DFT results

compound & space group & case & method & remark & result \\
\hline
NiAs-type CrSb & P63/mmc & at 15 GPa & LDA & - & net moment 1.00 μB per atom \\
rhombohedral PtCo$_{3}$Si$_{4}$ & R3, rhombohedral & - & GFN1-xTB (tight binding) & - & lowest optical phonon at the zone centre (negative if imaginary) 92.52 cm⁻¹ \\
tetragonal ordered Cs$_{3}$Cd$_{0.5}$Zn$_{0.5}$Cl$_{5}$ & I$\bar{4}$2m, tetragonal & - & PBE & - & computed smallest direct gap 3.943 eV \\
monoclinic HfTiN$_{2}$O & Cm, monoclinic & - & MACE-MPA-0 (machine-learned potential) & - & energy of formation -2.06 eV per atom \\
Hf2S2SeTe & P3m1 & - & LDA & doubtful: it includes the strain energy of another functional's geometry & energy of formation -1.37 eV per atom \\
Ba2ZrTiO6 & P4mm & - & SevenNet-0 (machine-learned potential) & - & energy of formation -3.20 eV per atom \\
Ba2ZrSnO6 & Fm-3m & - & PET-OMat-S (machine-learned potential) & - & volume 14.9 Å³ per atom \\
α-Ti & P63/mmc & +5.4% shear strain between [0001] and [1-100] & r²SCAN & - & density of states within about 0.2 eV of the Fermi level 0.946 states/eV per atom; mean Fermi velocity 3.010 10⁵ m/s; energy relative to the unstrained cell 8.618 meV/atom; shear stress 2.850 GPa \\
hexagonal ordered In$_{0.5}$Ga$_{0.5}$S & P$\bar{6}$m2, hexagonal & +3% uniaxial strain along [0001] & PBE+D3(BJ) & - & energy relative to the unstrained cell 1.785 meV/atom; uniaxial stress, positive in tension 0.853 GPa \\
tetragonal SrMnSi & P4/nmm, tetragonal & - & r²SCAN & doubtful: it includes the strain energy of another functional's geometry & energy of formation -0.32 eV per atom \\
1T-vanadium ditelluride & - & - & LDA & - & net moment 0.08 μB per atom \\
rhombohedral PtGeSTe & R3m, rhombohedral & - & revTPSS & - & volume 19.8 Å³ per atom \\
monoclinic NbS$_{2}$Cl$_{2}$ & C2/m, monoclinic & -0.8% uniaxial strain along [100] & GLLB-SC & - & mean electron mass 1.99 electron masses \\
orthorhombic TiW & Cmmm, orthorhombic & - & PBE & - & lattice constant a 3.173 Å; lattice constant b 4.542 Å; lattice constant c 4.487 Å; density 11.90 g/cm³; mean distance to the nearest neighbour 2.748 Å; shortest distance from Ti to its first shell of neighbours 2.748 Å \\
monoclinic SnSSe & C2/m, monoclinic & - & PBE+D3(BJ) & without LO-TO splitting & top optical phonon 301 cm⁻¹ \\
orthorhombic Sr$_{2}$InSbS$_{6}$ & Pmm2, orthorhombic & - & PBEsol & - & computed band gap 0.00 eV \\